With RPBE, we obtain for pyrochlore Mo$_{2}$Gd$_{2}$O$_{7}$(111) surface an energy of adsorption of CO (GGA-RPBE) of -0.996 eV.
Calculations on ilmenite-type ZnTiO3 (R-3) with RPA on RPBE's orbitals, for r2SCAN+rVV10's lowest face yield a γ$_{RPA}$ of 0.69 J/m².
Calculations on Mo$_{2}$VO$_{6}$ (#136) with r2SCAN+rVV10 yield a formation energy from the elements of -2.31 eV/atom.
With DFT (r2SCAN), we obtain for the (210) surface of BaSrZnTeO6 (F-43m) a surface energy γ of 1.20 J/m².